DFT results

Compound; Case; Theory; Mean anion displacement between the two polarization states, relative to the cations [Å]; Z* of an anion averaged over its travel [e]
polar orthorhombic HfO2 (space group 29) with cation-site In at 6.25% and compensating O vacancies on 1.56% of the O sublattice; biaxially strained (-2%) (111) film, single Hf30In2O63 SQS, coherent polarization reversal by exchange of the polar and nonpolar spacer layers; r2SCAN+rVV10; 0.562; -1.95